First-principles data

1. LaCo [R-3m, rhombohedral]: r²SCAN average band velocity magnitude at EF 1.725 10⁵ m/s
2. BaPt4Mg [F-43m, cubic]: HSE06 atomic volume 19 A^3/atom
3. MgCdSe2 [P-4m2, tetragonal], -0.75% (100) biaxial strain: r²SCAN lowest ω_opt(Γ) (< 0 if imaginary) 39.82 cm⁻¹, mean electronic dielectric constant ε∞ 5.203, directionally averaged long-wavelength refractive index 2.281
4. rock-salt GaN [Fm-3m]: sX-LDA calculated energy band gap 1.6 eV; vs experimental value: GaN (wurtzite, P63mc): band gap 3.4 eV (at Γ)
5. KNaLiVTe4 [I-4, tetragonal]: PET-MAD-S 1.6+D3(BJ) (machine-learned potential) atomic volume 33 A^3/atom
6. MgZnHfO4 [Imma, orthorhombic]: PBEsol static k value 15
7. VWN2 [P-62m, hexagonal]: PET-OMAD-S (machine-learned potential) isotropic shear modulus μ (Hill approximation) 194.6 GPa, E_Hill 491.8 GPa, max. Γ phonon freq. (computed cell) 665.2 cm⁻¹, ν_VRH 0.264, longitudinal wave velocity of the polycrystalline aggregate 7.174 km s⁻¹, transverse wave speed cT in a polycrystalline solid 4.065 km s⁻¹
8. AgInGa4Te2S2Se4 [P2, monoclinic]: B3LYP calculated energy band gap 1.6 eV
9. Cs2CaS2 [Ibam, orthorhombic]: HSE12 calculated energy band gap 3.8 eV
10. Sc2ZrN2 [Immm]: r²SCAN λep 0.406, electron mean free path at 300 K 5.064 nm
11. In3P2Sb [I-4m2, tetragonal]: HSE06 calculated Eg^dir 0.624 eV
12. Zr2PtS2Se4 [P3m1]: r2SCAN+rVV10 lowest ω_opt(Γ) (< 0 if imaginary) 23.80 cm⁻¹
13. SrScAgSe3 [Cmcm, orthorhombic]: r²SCAN hole effective mass mh* harmonically averaged over directions 0.434 mₑ
14. LiAgGa2Se3Te [P1, triclinic], lattice parameters set to LiAgAl2Se3Te values: PBEsol calculated Eg^dir 1.164 eV
15. CrIr3 [Pm-3m], +3% uniaxial strain along [111], other dimensions held: MACE-MPA-0 (machine-learned potential) (remark: without LO-TO splitting) highest phonon wavenumber at q = 0 (without LO–TO splitting) 173 cm⁻¹
16. Sr2ScNbO6 [Fm-3m, cubic]: PBEsol lowest ω_opt(Γ) (< 0 if imaginary) -158.3 cm⁻¹, mean electronic dielectric constant ε∞ 4.960, directionally averaged long-wavelength refractive index 2.227, linear birefringence (e-ray index minus o-ray index) 0.000